Calculated properties

Q: What does HSE give for CaCoNiPb₂ (P4₂/mmc, #131) (remark: doubtful: it includes the strain energy of another functional's geometry)?
A: The energy of formation is -0.1 eV/atom.